- InSiS<sub>3</sub> [C2/m]: r2SCAN+D3(BJ) lattice constant a 11.93 Å, lattice constant b 3.526 Å, lattice constant c 10.36 Å, density 3.645 g/cm³, mean distance to the nearest neighbour 2.221 Å, β of the conventional cell 91.90 °
- HfSc5Ru8In2 [P2/m]: r2SCAN+SOC (remark: doubtful: it includes the strain energy of another functional's geometry) energy of mixing from Hf3Ru4In and Sc3Ru4In in the R-3m structure -12.35 meV/atom
- GeSb<sub>4</sub>STe<sub>6</sub> [P-3m1], point defect Hf<sub>Sb</sub> (next to 6 Te), substituted fraction x = 1/12: r2SCAN+rVV10 lattice constant a 4.239 Å, lattice constant c 23.36 Å, mean distance from the doped site to its 6 nearest neighbours 2.909 Å, change in volume per atom 0.218 %
- Ta<sub>5</sub>Nb<sub>2</sub>C<sub>7</sub> [R-3m]: DFT-PBEsol density of states within about 0.4 eV of the Fermi level 0.320 states/eV per atom, shear modulus (Hill average) 231.3 GPa, Young's modulus (Hill average) 564.9 GPa, elastic constant C11 632.5 GPa, elastic constant C12 166.2 GPa, elastic constant C13 214.0 GPa
- HfSn<sub>3</sub>S<sub>3</sub>Se<sub>5</sub> [P3m1], point defect Sb<sub>S</sub> (site 3 of 3), substituted fraction x = 1/9: PET-OMat-S+D3(BJ) (machine-learned potential) substitution energy 1.5 eV
- Y<sub>4</sub>AuAl<sub>3</sub> [P4/mmm], neutral point defect V<sub>Y</sub> (14-fold site), 32-atom supercell, referenced to the pure elements: DFT-HSE06 (remark: doubtful: it includes the strain energy of another functional's geometry) formation energy 1.7 eV
- Sc<sub>2</sub>AsS [R-3m], point defect Mo<sub>Sc</sub>, substituted fraction x = 1/14: DFT-r2SCAN density of states within about 0.4 eV of the Fermi level 0.359 states/eV per atom
- CaZr<sub>5</sub>N<sub>6</sub>(010) surface [C2/m], t<sub>film</sub> = 4.9 Å: DFT-r2SCAN (remark: doubtful) density of states within about 0.2 eV of the Fermi level 0.349 states/eV per atom
- BaRhB [P4/nmm], Cu substituting for Rh, 1 in 8: DFT-r2SCAN density of states within about 0.4 eV of the Fermi level 0.621 states/eV per atom
- Ag<sub>8</sub>Zn<sub>2</sub>Ga, (001) thin film, thickness t ≈ 12 Å (ordered-cell indices), Mg substitution at the outermost Ag sites: DFT-PBEsol density of states within about 0.2 eV of the Fermi level 0.302 states/eV per atom
- CuAl<sub>2</sub>O<sub>4</sub> [I4<sub>1</sub>/amd], point defect Au<sub>Cu</sub>, substituted fraction x = 1/4: DFT-PBEsol density of states within about 0.4 eV of the Fermi level 0.506 states/eV per atom, spin polarisation near the Fermi level -51.61 %, net spin moment of the cell 3.823 μB, largest spin moment on one atom 0.645 μB
- VPd(110) surface [Pnma], t<sub>film</sub> = 3.9 Å: DFT-HSE06 calculated band gap 0.0 eV
- TaAl2 [Pnma]: SG4 density of states within about 0.4 eV of the Fermi level 0.403 states/eV per atom
- CsPdTe(010) surface [C2/m], t<sub>film</sub> = 9.1 Å: DFT-PBEsol surface energy 0.6 J/m2
- CdSe [Fm-3m], As substituting for Cd, 1 in 16: DFT-PBEsol density of states within about 0.4 eV of the Fermi level 0.100 states/eV per atom
- WVS2Se2 [P1, no. 1], neutral Vac_V (next to 1 S and 5 Se), 24-atom cell: rVV10 density of states within about 0.4 eV of the Fermi level 0.438 states/eV per atom